Calculated properties

We ran rev-vdW-DF2 on a Br-on-Se substitution (Br_Se) (site 2 of 2) in trigonal As4SeS (space group P3m1) (substituted fraction x = 1/6) (remark: doubtful) and found that its DOS within ~0.4 eV of EF is 0.340 states/eV per atom.